We ran r2SCAN+rVV10 on C₁₀H₂₂MgO₂ [C2/c, No. 15] and found that its mean Bader atomic volume of magnesium is 6.1 Å³, its mean Bader atomic volume of hydrogen is 6.9 Å³, its mean Bader atomic volume of carbon is 9.5 Å³ and its mean Bader atomic volume of oxygen is 13.8 Å³. We ran r2SCAN meta-GGA on B2 TaRu [Pm-3m] and found that its mean Bader atomic volume of tantalum is 13.5 Å³ and its mean Bader atomic volume of ruthenium is 18.0 Å³. When LuPb₃ [Pm3̄m, No. 221] is calculated with r2SCAN meta-GGA, the mean Bader atomic volume of lutetium is 18.8 Å³ and the mean Bader atomic volume of lead is 31.2 Å³. When Cs₆K₇ [P6₃/mmc, No. 194] is calculated with r2SCAN meta-GGA, the mean Bader atomic volume of cesium is 85.9 Å³ and the mean Bader atomic volume of potassium is 100.0 Å³. We ran r2SCAN meta-GGA on As₄Mo₅ [I4/m, No. 87] and found that its mean Bader atomic volume of molybdenum is 14.7 Å³ and its mean Bader atomic volume of arsenic is 19.7 Å³. We ran r2SCAN meta-GGA on Pd₃Zn₅ [Cmmm, No. 65] and found that its mean Bader atomic volume of palladium is 17.1 Å³ and its mean Bader atomic volume of zinc is 12.1 Å³. We ran r2SCAN meta-GGA on AgAu₄CuZn₂ [R3̄m, No. 166] and found that its mean Bader atomic volume of copper is 11.0 Å³, its mean Bader atomic volume of silver is 15.3 Å³, its mean Bader atomic volume of gold is 19.4 Å³ and its mean Bader atomic volume of zinc is 11.4 Å³. When NaIn5Br6 [C2/m] is calculated with r2SCAN+rVV10, the mean Bader atomic volume of sodium is 9.6 Å³, the mean Bader atomic volume of indium is 29.2 Å³ and the mean Bader atomic volume of bromine is 36.8 Å³. We ran r2SCAN meta-GGA on Th2NiB10 [Pbam] and found that its mean Bader atomic volume of thorium is 19.2 Å³, its mean Bader atomic volume of nickel is 10.8 Å³ and its mean Bader atomic volume of boron is 8.3 Å³. We ran r2SCAN meta-GGA on Co3Cu2Al8 [Cmmm] and found that its mean Bader atomic volume of cobalt is 23.7 Å³, its mean Bader atomic volume of copper is 24.8 Å³ and its mean Bader atomic volume of aluminum is 7.8 Å³. We ran r2SCAN meta-GGA on MoNi₂P₄W [P6̄m2, No. 187] and found that its mean Bader atomic volume of tungsten is 13.9 Å³, its mean Bader atomic volume of molybdenum is 13.6 Å³, its mean Bader atomic volume of nickel is 9.8 Å³ and its mean Bader atomic volume of phosphorus is 15.0 Å³. We ran r2SCAN meta-GGA on Al₄CoNi₂Pd [R3̄m, No. 166] and found that its mean Bader atomic volume of cobalt is 18.5 Å³, its mean Bader atomic volume of nickel is 17.2 Å³, its mean Bader atomic volume of palladium is 22.4 Å³ and its mean Bader atomic volume of aluminum is 6.0 Å³. We ran r2SCAN meta-GGA on CeIn₅Ru [P4/mmm, No. 123] and found that its mean Bader atomic volume of cerium is 22.1 Å³, its mean Bader atomic volume of ruthenium is 21.9 Å³ and its mean Bader atomic volume of indium is 24.3 Å³. We ran r2SCAN meta-GGA on Ag₂PtSr₅ [C2/c, No. 15] and found that its mean Bader atomic volume of strontium is 26.3 Å³, its mean Bader atomic volume of platinum is 47.3 Å³ and its mean Bader atomic volume of silver is 56.0 Å³. When Hf₂Na₂S₆Zr [C2/m, No. 12] is calculated with r2SCAN meta-GGA, the mean Bader atomic volume of sodium is 9.1 Å³, the mean Bader atomic volume of hafnium is 12.6 Å³, the mean Bader atomic volume of zirconium is 13.2 Å³ and the mean Bader atomic volume of sulfur is 29.4 Å³. We ran r2SCAN meta-GGA on Zr3Rh4As4 [Pm] and found that its mean Bader atomic volume of zirconium is 13.8 Å³, its mean Bader atomic volume of rhodium is 18.4 Å³ and its mean Bader atomic volume of arsenic is 19.5 Å³. We ran r2SCAN meta-GGA on Mg2IrGa3 [R-3m] and found that its mean Bader atomic volume of magnesium is 6.2 Å³, its mean Bader atomic volume of iridium is 27.8 Å³ and its mean Bader atomic volume of gallium is 19.4 Å³. We ran r2SCAN+rVV10 on Bi₃La₃Y₂ [P6₃/mcm, No. 193] and found that its mean Bader atomic volume of lanthanum is 29.1 Å³, its mean Bader atomic volume of yttrium is 20.2 Å³ and its mean Bader atomic volume of bismuth is 41.8 Å³. When Al₅La₂Ni₄ [Fmmm, No. 69] is calculated with r2SCAN meta-GGA, the mean Bader atomic volume of lanthanum is 21.9 Å³, the mean Bader atomic volume of nickel is 22.5 Å³ and the mean Bader atomic volume of aluminum is 11.7 Å³. When Hf₂Sc₃Zr₃ [Immm, No. 71] is calculated with r2SCAN meta-GGA, the mean Bader atomic volume of scandium is 14.2 Å³, the mean Bader atomic volume of hafnium is 27.8 Å³ and the mean Bader atomic volume of zirconium is 29.5 Å³. We ran r2SCAN meta-GGA on Zr2FePdBi2 [I-42d] and found that its mean Bader atomic volume of zirconium is 16.0 Å³, its mean Bader atomic volume of iron is 16.8 Å³, its mean Bader atomic volume of palladium is 22.0 Å³ and its mean Bader atomic volume of bismuth is 28.2 Å³. We ran r2SCAN+rVV10 on Cs2VAt5 [Fmm2] and found that its mean Bader atomic volume of cesium is 41.4 Å³, its mean Bader atomic volume of vanadium is 14.1 Å³ and its mean Bader atomic volume of astatine is 55.6 Å³. We ran r2SCAN meta-GGA on O₇SiV₂ [Pa3̄, No. 205] and found that its mean Bader atomic volume of vanadium is 7.7 Å³, its mean Bader atomic volume of silicon is 2.5 Å³ and its mean Bader atomic volume of oxygen is 16.6 Å³. When F₆GaTa [Fm3̄m, No. 225] is calculated with r2SCAN meta-GGA, the mean Bader atomic volume of gallium is 24.3 Å³, the mean Bader atomic volume of tantalum is 8.7 Å³ and the mean Bader atomic volume of fluorine is 17.2 Å³.